Computed values

At the r2SCAN+rVV10 level, S/ZrN(100) with 14.3 S atoms nm⁻² adsorbed on the originally clean surface (0.84 nm² supercell) (remark: a rebuilt layer, which a real surface needn't reach; from a provisional projection; its electronic state is in doubt; the slab may be too thin) shows a pre-modification ⟨ICOHP(N–Zr)⟩ over unbroken backbonds of outward-displaced surface N coordinated by 1 added S of -3.58 eV and a ⟨ICOHP⟩ of intact N–Zr back bonds after modification (lifted surface N carrying 1 added S) of -4.18 eV.